the gas-phase dissociative electron attachment e⁻ + BCl(PH3) → B(PH3)⁻ + Cl was studied in r²SCAN-D4//ωB97X-D3(BJ) (remark: not checked against measurements; a ground state's spin is unsure; the neutral has a lower form), where its reaction threshold energy from thermochemistry at 0 K equals 3.63 eV. the gas-phase dissociative electron attachment e⁻ + Cu(NH2)(acac) → Cu(NH2) + acac⁻ (acac: acetylacetonato) was studied in B2GP-PLYP-D3(BJ)//ωB97X-D3(BJ) (remark: not checked against measurements; the double hybrid and the other functionals disagree), where its reaction threshold energy from thermochemistry at 0 K equals -0.16 eV. Within PBE0-D3(BJ)//ωB97X-D3(BJ), the gas-phase ion-pair formation e⁻ + Ti(NH2)(NMe2)2 → Ti(NMe2)2⁺ + NH2⁻ + e⁻ (remark: not checked against measurements) is found to have a reaction threshold energy from thermochemistry at 0 K of 9.17 eV. Within ωB97M-V//ωB97X-D3(BJ), the reaction HfF₂Cl(g) + e⁻ → HfFCl⁻(g) + F(g) (remark: not checked against measurements) is found to have a reaction threshold energy from thermochemistry at 0 K of 5.57 eV. Within r²SCAN-D4//ωB97X-D3(BJ), the gas-phase dissociative ionization e⁻ + AlH3(PMe3) → AlH3⁺ + PMe3 + 2 e⁻ (remark: not checked against measurements) is found to have a reaction threshold energy from thermochemistry at 0 K of 11.41 eV. Within r²SCAN-D4//ωB97X-D3(BJ), the gas-phase dissociative electron attachment e⁻ + TaEt → Ta + C2H5⁻ (remark: not checked against measurements; an atom's spin-orbit lowering may be too small) is found to have a reaction threshold energy from thermochemistry at 0 K of 2.75 eV. Within ωB97M-V//ωB97X-D3(BJ), the gas-phase dissociative electron attachment e⁻ + SnCl2(OtBu) → SnCl2⁻ + OtBu (remark: not checked against measurements) is found to have a reaction threshold energy from thermochemistry at 0 K of -0.19 eV. Within r²SCAN-D4//ωB97X-D3(BJ), the gas-phase dissociative ionization e⁻ + InMe(NHtBu) → InMe⁺ + NHtBu + 2 e⁻ (remark: not checked against measurements) is found to have a reaction threshold energy from thermochemistry at 0 K of 8.64 eV. the gas-phase DEA reaction WOBr₄ + e⁻ → WBr₄ + O⁻ was studied in ωB97M-V//ωB97X-D3(BJ) (remark: not checked against measurements; unsure, as CCSD(T) disagrees), where its reaction threshold energy from thermochemistry at 0 K equals 4.15 eV. the MoI₃ + I⁺ + 2e⁻ channel in the electron ionization of gas-phase MoI₄ was studied in ωB97M-V//ωB97X-D3(BJ) (remark: not checked against measurements; includes a large, rough spin-orbit shift), where its reaction threshold energy from thermochemistry at 0 K equals 12.34 eV. Within CCSD(T)//ωB97X-D3(BJ), the reaction HfFCl₂(g) + e⁻ → HfFCl⁺(g) + Cl⁻(g) + e⁻ (remark: not checked against measurements) is found to have a reaction threshold energy from thermochemistry at 0 K of 9.23 eV. Within ωB97M-V//ωB97X-D3(BJ), the gas-phase ion-pair formation e⁻ + Ni(vtms)(CO)2 → Ni(CO)2⁻ + SiMe3(vinyl)⁺ + e⁻ (vtms: vinyltrimethylsilane) (remark: not checked against measurements; the double hybrid and the other functionals disagree) is found to have a reaction threshold energy from thermochemistry at 0 K of 10.10 eV. Within B2GP-PLYP-D3(BJ)//ωB97X-D3(BJ), the gas-phase ion-pair formation e⁻ + HfEt(NMe2)3 → Hf(NMe2)3⁺ + C2H5⁻ + e⁻ (remark: not checked against measurements) is found to have a reaction threshold energy from thermochemistry at 0 K of 8.73 eV. the gas-phase dissociative electron attachment e⁻ + AsFCl → AsCl⁻ + F was studied in CCSD(T)//ωB97X-D3(BJ) (remark: not checked against measurements), where its reaction threshold energy from thermochemistry at 0 K equals 3.04 eV. the gas-phase ion-pair formation e⁻ + NbEtCl4 → NbEtCl3⁺ + Cl⁻ + e⁻ was studied in r²SCAN-D4//ωB97X-D3(BJ) (remark: not checked against measurements), where its reaction threshold energy from thermochemistry at 0 K equals 6.87 eV. the gas-phase dissociative ionization e⁻ + RuMeF2 → RuF2⁺ + CH3 + 2 e⁻ was studied in B2GP-PLYP-D3(BJ)//ωB97X-D3(BJ) (remark: not checked against measurements), where its reaction threshold energy from thermochemistry at 0 K equals 12.36 eV. Within ωB97M-V//ωB97X-D3(BJ), the gas-phase dissociative electron attachment e⁻ + HfCp2Cl2 → HfCp2Cl⁻ + Cl (remark: not checked against measurements) is found to have a reaction threshold energy from thermochemistry at 0 K of 4.28 eV. Within B2GP-PLYP-D3(BJ)//ωB97X-D3(BJ), the reaction ZnCl₂(g) + e⁻ → ZnCl⁻(g) + Cl(g) (remark: not checked against measurements) is found to have a reaction threshold energy from thermochemistry at 0 K of 2.21 eV. Within PBE0-D3(BJ)//ωB97X-D3(BJ), the gas-phase DEA reaction PtO(OH) + e⁻ → Pt(OH) + O⁻ (remark: not checked against measurements) is found to have a reaction threshold energy from thermochemistry at 0 K of 2.94 eV. Within B2GP-PLYP-D3(BJ)//ωB97X-D3(BJ), the gas-phase dissociative ionization e⁻ + Pt(MeCp)Me2 → Pt(MeCp)Me⁺ + CH3 + 2 e⁻ (remark: not checked against measurements) is found to have a reaction threshold energy from thermochemistry at 0 K of 9.32 eV. Within CCSD(T)//ωB97X-D3(BJ), the gas-phase dissociative electron attachment e⁻ + B(SiMe3)Cl2 → B(SiMe3)Cl⁻ + Cl (remark: not checked against measurements; a ground state's spin is unsure) is found to have a reaction threshold energy from thermochemistry at 0 K of 4.36 eV. the gas-phase dissociative ionization e⁻ + SH(OEt) → S(OEt) + H⁺ + 2 e⁻ was studied in B2GP-PLYP-D3(BJ)//ωB97X-D3(BJ) (remark: not checked against measurements), where its reaction threshold energy from thermochemistry at 0 K equals 16.72 eV. Within B2GP-PLYP-D3(BJ)//ωB97X-D3(BJ), the gas-phase dissociative electron attachment e⁻ + AlMe(dmae) → Al(dmae) + CH3⁻ (dmae: 2-dimethylaminoethoxo) (remark: not checked against measurements) is found to have a reaction threshold energy from thermochemistry at 0 K of 1.83 eV. the gas-phase ion-pair process e⁻ + Si₂H₅(NiPr₂) → SiH₂(NiPr₂)⁺ + SiH₃⁻ + e⁻ (parent molecule: (diisopropylamino)disilane) was studied in r²SCAN-D4//ωB97X-D3(BJ) (remark: not checked against measurements), where its reaction threshold energy from thermochemistry at 0 K equals 7.72 eV. Within ωB97M-V//ωB97X-D3(BJ), the gas-phase dissociative ionization e⁻ + AlMe2(iBu) → AlMe(iBu) + CH3⁺ + 2 e⁻ (remark: not checked against measurements) is found to have a reaction threshold energy from thermochemistry at 0 K of 13.38 eV. the gas-phase dissociative electron attachment e⁻ + SiH2(SiMe3) → SiH(SiMe3)⁻ + H was studied in B2GP-PLYP-D3(BJ)//ωB97X-D3(BJ) (remark: not checked against measurements), where its reaction threshold energy from thermochemistry at 0 K equals 1.70 eV. Within r²SCAN-D4//ωB97X-D3(BJ), neutral loss of OH on electron ionization of gaseous As(OH)₃ (products: As(OH)₂⁺ + OH + 2 e⁻) (remark: not checked against measurements) is found to have a reaction threshold energy from thermochemistry at 0 K of 11.34 eV. Within PBE0-D3(BJ)//ωB97X-D3(BJ), the gas-phase dissociative ionization e⁻ + GeCl2(NMe3) → GeCl2 + NMe3⁺ + 2 e⁻ (remark: not checked against measurements) is found to have a reaction threshold energy from thermochemistry at 0 K of 8.72 eV. Within ωB97M-V//ωB97X-D3(BJ), the RuO + O⁺ + 2e⁻ channel in the electron ionization of gas-phase RuO₂ (remark: not checked against measurements) is found to have a reaction threshold energy from thermochemistry at 0 K of 19.01 eV. Within B2GP-PLYP-D3(BJ)//ωB97X-D3(BJ), the gas-phase dissociative ionization e⁻ + SeOCl → SeO + Cl⁺ + 2 e⁻ (remark: not checked against measurements) is found to have a reaction threshold energy from thermochemistry at 0 K of 15.04 eV. the gas-phase DEA reaction AlH₃(CO) + e⁻ → AlH₂(CO) + H⁻ was studied in CCSD(T)//ωB97X-D3(BJ) (remark: not checked against measurements), where its reaction threshold energy from thermochemistry at 0 K equals 2.58 eV. the gas-phase dissociative electron attachment e⁻ + SnMe(OH) → SnMe⁻ + OH was studied in ωB97M-V//ωB97X-D3(BJ) (remark: not checked against measurements), where its reaction threshold energy from thermochemistry at 0 K equals 3.09 eV.